{"compound": "Ni2Ti3O8", "space_group": "C2/m", "method": "SevenNet-l3i5 (machine-learned potential)", "lowest optical phonon at the zone centre (negative if imaginary) [cm⁻¹]": -49.92}
{"compound": "AgPd2Zn", "space_group": "P4/mmm", "system": "P4/mmm starting geometry", "method": "PBEsol", "lowest optical phonon at the zone centre (negative if imaginary) [cm⁻¹]": 114.8}
{"compound": "Sb3AlN2As2", "space_group": "P3m1", "method": "PBEsol", "lowest optical phonon at the zone centre (negative if imaginary) [cm⁻¹]": 12.99}
{"compound": "C5H8NO3PS", "space_group": "P2_1/c", "system": "P = 3 GPa", "method": "rVV10", "lowest optical phonon at the zone centre (negative if imaginary) [cm⁻¹]": 62.58}
{"compound": "RuNi2AlC", "space_group": "P4/mmm", "method": "PBEsol", "lowest optical phonon at the zone centre (negative if imaginary) [cm⁻¹]": 114.1}
{"compound": "LaFe7O12", "space_group": "Im-3", "method": "MACE-MPA-0 (machine-learned potential)", "lowest optical phonon at the zone centre (negative if imaginary) [cm⁻¹]": -54.19}
{"compound": "In3BN4", "space_group": "Imm2", "method": "PET-OMat-S (machine-learned potential)", "lowest optical phonon at the zone centre (negative if imaginary) [cm⁻¹]": -545.1}
{"compound": "Sc3Au2Zn2Sn2", "space_group": "Cm", "method": "SevenNet-0 (machine-learned potential)", "lowest optical phonon at the zone centre (negative if imaginary) [cm⁻¹]": 19.04}
{"compound": "InTlH6", "space_group": "Fm-3m", "method": "LDA", "lowest optical phonon at the zone centre (negative if imaginary) [cm⁻¹]": 150.1}
{"compound": "MoAl5", "space_group": "R32", "method": "EAM (force field)", "remark": "doubtful: it relaxed to a cell whose proportions differ from the given one's by over 8%", "lowest optical phonon at the zone centre (negative if imaginary) [cm⁻¹]": 71.56}
{"compound": "Nb2Ti3Cu4", "space_group": "P-3m1", "method": "SevenNet-l3i5 (machine-learned potential)", "lowest optical phonon at the zone centre (negative if imaginary) [cm⁻¹]": 58.83}
{"compound": "Ga2Sb2Se3Te3", "space_group": "P2/m", "method": "rVV10", "lowest optical phonon at the zone centre (negative if imaginary) [cm⁻¹]": -51.31}
{"compound": "rorisite (CaFCl)", "system": "under biaxial strain of -2.4% in the (001) plane", "method": "PBEsol", "lowest optical phonon at the zone centre (negative if imaginary) [cm⁻¹]": 142.2}
{"compound": "Al3N2As", "space_group": "I-4m2", "system": "under biaxial strain of +1.5% in the (001) plane", "method": "LDA", "lowest optical phonon at the zone centre (negative if imaginary) [cm⁻¹]": 135.2}
{"compound": "In4GaP4Sb", "space_group": "Imm2", "method": "PBEsol", "lowest optical phonon at the zone centre (negative if imaginary) [cm⁻¹]": 32.98}
{"compound": "BaLaFeTiO6", "space_group": "I-4", "method": "MACE-MPA-0 (machine-learned potential)", "remark": "not the ground state", "lowest optical phonon at the zone centre (negative if imaginary) [cm⁻¹]": -85.57}
{"compound": "MgZrPdAg", "space_group": "F-43m", "method": "PET-OMat-S (machine-learned potential)", "lowest optical phonon at the zone centre (negative if imaginary) [cm⁻¹]": 71.18}
{"compound": "CO2", "space_group": "Pnma", "method": "r2SCAN+D3(BJ)", "remark": "doubtful: two programs disagree under rVV10", "lowest optical phonon at the zone centre (negative if imaginary) [cm⁻¹]": 44.32}
{"compound": "Ni3SbI3", "space_group": "Pm", "method": "PBEsol", "lowest optical phonon at the zone centre (negative if imaginary) [cm⁻¹]": 41.50}
{"compound": "PtNi3Cu2", "space_group": "P-3m1", "method": "EAM (force field)", "lowest optical phonon at the zone centre (negative if imaginary) [cm⁻¹]": 78.42}
{"compound": "CoCu3", "space_group": "P4/nmm", "method": "PBEsol", "lowest optical phonon at the zone centre (negative if imaginary) [cm⁻¹]": 73.39}
{"compound": "YTaPb", "space_group": "P4/nmm", "method": "PET-MAD-S 1.6 (machine-learned potential)", "lowest optical phonon at the zone centre (negative if imaginary) [cm⁻¹]": 55.00}
{"compound": "AgCu5", "space_group": "P-62m", "method": "EAM (force field)", "lowest optical phonon at the zone centre (negative if imaginary) [cm⁻¹]": 67.90}
{"compound": "NaSnBi", "space_group": "P63mc", "method": "PET-MAD-S 1.6 (machine-learned potential)", "lowest optical phonon at the zone centre (negative if imaginary) [cm⁻¹]": 28.29}